Task: estimate the hybrid DFT (HSE06) result for Al on Si's site next to interstitial H in α-quartz SiO2 (space group P3221) (net spin 1 μB at charge -1 and 0 μB at charge -2) (remark: one charge is never the lowest (negative U); the pair isn't bound at some charges).
Answer: mass-weighted displacement ΔQ between charge states -1 and -2 4.46 amu^½ Å and maximum displacement of any atom between the q = -1 and q = -2 geometries 1.21 angstrom

Task: estimate the HSE06 on r²SCAN geometries result for an O atom (bonded to 1 In and 3 Ga; 3.11 Å from the defect) at an O vacancy holding two H (charge +2; as one H on metal and a hydroxyl; the missing O was bonded to 3 Ga; nearest metals Ga at 1.8 Å, Ga at 2.3 Å, Ga at 2.7 Å, Ga at 3.0 Å and Ga at 3.0 Å) in amorphous In-Ga-O with In:Ga = 1:2 (remark: such values missed their lab check; a learned potential made the glass; the sign means little, as η is near 1).
Answer: ¹⁷O NMR quadrupolar coupling parameter C_Q -3.30 MHz

Task: estimate the DFT (PBEsol) result for wurtzite GaN with 16.7% Ca and 16.7% Zr on the cation sublattice ((0001) film, +2% epitaxial strain, one Ga32Ca8Zr8N48 SQS supercell, single-domain state) (remark: not checked against measurements).
Answer: e33 1.99 C/m2, e31 -0.39 C/m2, e15 -0.17 C/m2 and e31,f -1.52 C/m2

Task: estimate the HISS + transition-state theory with r²SCAN prefactors result for an O vacancy holding one H in amorphous In-Ga-Zn oxide (In:Ga:Zn = 4:1:1) (mean over sites) (remark: a learned potential made the glass; not checked against measurements; in r2SCAN it would probably ionise first at some sites).
Answer: order of magnitude (log10) of the per-second rate of the lowest-barrier hop from H on metal to hydroxyl at 100 °C, charge +1 -4.9 and order of magnitude (log10) of the per-second rate of the lowest-barrier hop from H on metal to hydroxyl at 250 °C, charge +1 0.2

Task: estimate the LC-ωPBE-D3(BJ)/SMD//B3LYP-D4 result for the aqueous Hf(OH)3-OHf(OH)3 + H3PO4 reaction (Hf–O cleavage, HfO2 cluster model) (2 extra explicit H2O, [etchant] = 1 M, incoming ligand coordinates to the metal first) (remark: this method missed its lab check; the change with temperature is unreliable; the metal has fewer neighbors than in many solids, so may react far more easily than its film; the metal may hold too few waters; ωB97M-V's barriers on metals are below measured ones; forms with a further bridge, which can be much lower, were left out).
Answer: common logarithm of the transition-state theory (TST) rate per bond per second in 1 molar etchant at 80 °C 5.4 and common logarithm of the transition-state theory (TST) rate per bond per second in 1 molar etchant at 160 °C 6.8

Q: What does r²SCAN+rVV10//rev-vdW-DF2 give for CoH(PF3)4(ads) on CoSi2(111) (Si-term., 2.7 N(CH3)2/nm² preadsorbed) (surface cell area 1.49 nm²) (remark: the same calculation in rev-vdW-DF2 missed its lab check on clean surfaces)?
A: The E_ad (negative = bound) is -0.93 eV and the change in adsorption energy relative to the clean surface (positive = weaker binding) is -0.32 eV.

Task: estimate the r²SCAN+rVV10 result for the reaction Nb-O + HCl → Nb-Cl + H-O of one molecule with one Nb-O bond in vitreous Nb2O5 (after reaction at a typical 1.94 Å bond between the Nb under attack (7 O neighbors) and the leaving O (2 Nb neighbors, bond angle 166°)) (remark: a learned potential made the glass; other bonds change too; the molecule falls apart with no barrier; the attacked bond doesn't fully break).
Answer: net Bader charge of the niobium atom under attack 2.80 e, partial charge (Bader) on the leaving O -1.25 e, net Bader charge on the reacting molecule's Cl -0.57 e and net Bader charge on the transferring H 0.65 e

Task: estimate the ωB97M-V/C-PCM//B3LYP-D4 result for the aqueous cleavage of the Si-N bond of Si(OPO(OH)2)(OH)2-NHSiH3 (a cluster model of nitride in phosphoric acid) by two HF (3 further explicit waters, etchant at 1 mol/L, its parts already together, associative path) (remark: this method missed its lab check; the change with temperature is unreliable; ωB97M-V's Si-N barriers are far below those from measured etch rates).
Answer: log10 of the Eyring rate constant per bond (s⁻¹) at 80 °C and 1 M preassociated etchant 6.2

Task: estimate the DFT (r2SCAN) result for an H atom (neighbours In at 1.76 Å (which has 4 O); nearest O at 2.65 and 2.79 Å) at an O vacancy holding one H (charge +1; as H on metal; the missing O was bonded to 2 In and 1 Zn; nearest metals In at 2.1 Å, Zn at 2.5 Å, Zn at 2.6 Å, In at 2.7 Å and Zn at 3.2 Å) in amorphous In-Ga-Zn-O (In:Ga:Zn = 2:1:2) (remark: such values missed their lab check, which had only other elements; a learned potential made the glass).
Answer: ²H quadrupolar coupling constant (C_Q) 0.053 MHz and electric field gradient asymmetry parameter 0.12

Q: What does r²SCAN + T-matrix and Boltzmann transport give for As incorporated on the O sublattice in wurtzite BeO (space group P63mc, No. 186) (neutral charge state, 1 unpaired electron, defect concentration 1 × 10²⁰ cm⁻³) (remark: this method missed its lab check; leaves out scattering by the defect's spin or reorientation)?
A: The κ_L (⊥ c, 300 K) is 109 W/m-K and the κ_ph(300 K) along c is 124 W/m-K.

Q: What does PBEsol on r²SCAN geometries give for an extra Y atom in silicon-rich hydrogenated amorphous silicon nitride (SiN:H) with 13% H (charge +1, Fermi level at mid-gap, mean over cells' lowest sites) (remark: not checked against measurements; the glass is a bond-switching model)?
A: The incorporation energy with respect to bulk Y is -1.28 eV and the solution energy relative to an isolated Y atom is -5.89 eV.

Task: estimate the hybrid DFT (HSE06) result for S incorporated on the O sublattice in alpha-quartz GeO2 (charge +1, spin 1/2, about C1 symmetry, nucleus: O with 2 Ge at 1.74 to 1.75 Å, 3.39 Å from the atom with the most spin) (remark: a lower, rearranged state exists).
Answer: smallest-magnitude principal value of the ¹⁷O hyperfine tensor -2.65 MHz, intermediate-magnitude principal value of the ¹⁷O hyperfine tensor -2.70 MHz, largest-magnitude principal value of the ¹⁷O hyperfine tensor -8.24 MHz and core-polarisation term of the isotropic ¹⁷O HFCC 1.31 MHz

Task: estimate the PBEsol ΔSCF on r²SCAN+rVV10 geometries result for a surface W atom (bonded to 10 W, and to C of the adsorbate; 0.1 Å above the adsorbate-free surface's top heavy atom; one of 2 alike) beside intact adsorbed hexafluorobutadiene on bare W(110) (coverage 0.88 per nm²) (remark: its lab check passed, but had no case like this; at best metastable, as a reacted form is lower).
Answer: W 4f7/2 core-level binding energy relative to E_F (calibrated against one experimental peak) 31.04 eV and XPS chemical shift of W 4f7/2 from the substrate component -0.36 eV

Task: estimate the PBEsol on HSE06 geometries result for the Zr-C pair (Zr(Hf)–C(O)) in monoclinic HfO2 (charge +1, spin 1/2, on the O site with 3 Hf at a mean 2.08 Å, about C1 symmetry, nucleus: Hf with 7 O at 2.05 to 2.24 Å, 2.99 Å from the atom with the most spin) (remark: the isotropic part lacks core polarization).
Answer: ¹⁷⁷Hf Fermi contact hyperfine interaction 11.3 MHz and ¹⁷⁷Hf anisotropic hyperfine parameter b (A∥ = a + 2b) 1.09 MHz

Task: estimate the DD-PBE0 on HSE06 geometries result for the Zr-Fe pair (Zr(Ga)–Fe(Ga)) in monoclinic Ga2O3 (charge +1, spin 5/2, on the Ga site with 6 O at a mean 2.00 Å and the Ga site with 6 O at a mean 2.00 Å, about C1 symmetry, nucleus: Ga with 4 O at 1.83 to 1.86 Å, 3.29 Å from the atom with the most spin).
Answer: ⁶⁹Ga quadrupole coupling constant 13.6 MHz and spin-up minus spin-down electron count in the atom's Voronoi cell 0.006 electrons

Task: estimate the harmonic transition-state theory on RPBE//rev-vdW-DF2 result for *CH3CHCH → *CH3CCH + *H on NiAl(100) (Al-terminated).
Answer: log10 of the forward rate constant in s⁻¹ at 200 °C 9.8, log10 of the forward rate constant in s⁻¹ at 300 °C 10.4, log10 of the forward rate constant in s⁻¹ at 400 °C 10.9 and log10 of the backward rate constant in site⁻¹ s⁻¹ at 300 °C and unit coverages 6.3

Task: estimate the transition-state theory with Eckart tunneling on PW6B95-D3(BJ)//ωB97X-D3(BJ) result for the reaction of Cu(dmap)2 with OH in the gas phase to form Cu(CH3N(CH2)CH2CH(CH3)O)(dmap) + H2O (dmap: 1-dimethylamino-2-propoxide) (remark: not checked against measurements; spin-contaminated; overstated, as the saddle lies below the reactants).
Answer: log10 of the bimolecular rate constant in cm³/(molecule·s) at 100 °C (high-pressure limit) -10.8, log10 of the bimolecular rate constant in cm³/(molecule·s) at 200 °C (high-pressure limit) -11.5, log10 of the bimolecular rate constant in cm³/(molecule·s) at 300 °C (high-pressure limit) -11.9 and log10 of the bimolecular rate constant in cm³/(molecule·s) at 400 °C (high-pressure limit) -12.2

Q: What does HSE06 on r²SCAN geometries give for an O atom (bonded to 1 Ga and 2 Zn; 2.66 Å from the defect) at an O vacancy holding two H (charge +2; as one H on metal and a hydroxyl; the missing O was bonded to 2 In and 2 Zn; nearest metals In at 1.9 Å, Zn at 2.1 Å, Zn at 2.2 Å, Ga at 3.1 Å and In at 3.2 Å) in amorphous In-Ga-Zn-O (In:Ga:Zn = 1:1:4) (remark: such values missed their lab check; a learned potential made the glass)?
A: The ¹⁷O NMR quadrupolar coupling parameter C_Q is 4.82 MHz.

Q: What does PBEsol on r²SCAN geometries give for Ta interstitial in a-Al2O3 (q = 0, average of the lowest-energy sites of the cells) (remark: not checked against measurements; a learned potential made the glass; this method may prefer other sites)?
A: The incorporation energy with respect to bulk Ta is 4.25 eV and the solution energy relative to an isolated Ta atom is -4.68 eV.

Q: What does LAK on r²SCAN geometries give for P63mc GaN containing 2.7×10²¹ cm⁻³ of Al_Ga substitutional defects (6.25% of Ga sites) (periodically repeated neutral dopants, lattice constants fixed at the undoped r2SCAN values, no SOC) (remark: the same calculation in HSE06 missed its lab check)?
A: The calculated E_g(doped) − E_g(undoped), taken between host-like band edges is 0.098 eV.

Q: What does LAK on r²SCAN geometries give for an O atom (bonded to 2 Ga and 2 Zn; to 2 Ga and 1 Zn without the defect; 3.61 Å from the defect) at interstitial H (charge -1; as H on metal; nearest metals Zn at 1.7 Å, Ga at 1.7 Å, Ga at 3.2 Å, Ga at 3.3 Å and Ga at 3.4 Å) in amorphous Ga-Zn oxide (Ga:Zn = 2:1) (remark: such values missed their lab check; a learned potential made the glass; usually not the lowest form at this charge; includes a lasting rearrangement of the glass)?
A: The ¹⁷O NMR quadrupolar coupling parameter C_Q is 3.72 MHz.

Task: estimate the G0W0@ωB97X-D3(BJ)//ωB97X-D3(BJ) result for gaseous SO2(OH) (name: hydroxodioxosulfur) (remark: not checked against measurements).
Answer: E_B of occupied level 13 (numbered from the HOMO, degenerate levels grouped) 22.1 eV, E_B of occupied level 14 (numbered from the HOMO, degenerate levels grouped) 22.6 eV, E_B of occupied level 15 (numbered from the HOMO, degenerate levels grouped) 32.3 eV, E_B of occupied level 16 (numbered from the HOMO, degenerate levels grouped) 33.2 eV and E_B of occupied level 17 (numbered from the HOMO, degenerate levels grouped) 35.8 eV

Q: What does RPBE on r²SCAN geometries give for Zr incorporated on the Pd sublattice in palladium silicide (Pd2Si) (space group P-62m, No. 189) (lowest-energy inequivalent site) (remark: not checked against measurements; the whole cell distorts, so it may depend on the cell's size)?
A: The solution energy of Zr relative to bulk Zr and bulk Pd is -0.33 eV.

Task: estimate the one-shot HSE06 on r²SCAN+rVV10 orbitals and geometries result for an isolated slab with 6 metal-atom layers built from bulk P21/c ZrO2 in the (-111) orientation (bare, doped with 1 N for O and 1 F for O per 44 Å² cell, dopants in the middle layers) (remark: not checked against measurements; the k-mesh can miss a band edge).
Answer: ionization energy (IE) on the side with the higher vacuum energy 7.59 eV, depth of the valence band maximum below the lower of the two surface vacuum levels 7.48 eV, electron affinity of the surface with the higher vacuum level 2.58 eV, electron affinity (EA) on the lower-vacuum-level side 2.46 eV and calculated E_g (counting any surface states) 5.01 eV